The Be_C–Mg_C pair in carbon [Fd3̄m] (charge -1, spin 1/2, about Cs symmetry, nucleus: C with 3 C at 1.49 to 1.51 Å and 1 Mg at 1.94 Å, 2.83 Å from the atom with the most spin, mean of 2 alike) was studied in r2SCAN on HSE06 geometries (remark: in a test radical the isotropic part was over 25% off the all-electron value), where its ¹³C isotropic hyperfine parameter a_iso equals 31.3 MHz and its dipolar part of the ¹³C hyperfine interaction, (A∥ − A_iso)/2 equals 12.8 MHz.
Within DD-PBE0 on HSE06 geometries, Ta on Si's site in 4H-SiC [P63mc] (4H polytype, charge 0, spin 1/2, on the quasi-cubic site of Si, about C1 symmetry, nucleus: C with 3 Si at 1.87 to 1.88 Å and 1 Ta at 2.12 Å, 2.12 Å from the atom with the most spin) (remark: not fully relaxed) is found to have a ¹³C isotropic hyperfine parameter a_iso of -14.4 MHz, a dipolar part of the ¹³C hyperfine interaction, (A∥ − A_iso)/2 of 1.24 MHz and an integrated spin magnetization in the atom's Voronoi volume of 0.034 electrons.